Simulation summary

* monoclinic SnGe₅Si₈ (space group No. 8): WC theoretical gap between filled and empty levels 0.158 eV
* (001)-oriented orthorhombic CoCr surface (space group No. 51), 17.2 Å film: DFT-LDA density of states within about 0.2 eV of the Fermi level 1.111 states/eV per atom